When a pair made of a F dopant on an O site and a Ti dopant on a Hf site ($\mathrm{F_{O}}$–$\mathrm{Ti_{Hf}}$) in monoclinic HfO$_{2}$ is calculated with DFT-HSE06, the magnetic moment (q = +1) is 0 μB, the magnetic moment (q = 0) is 1 μB and the magnetic moment (q = -1) is 2 μB.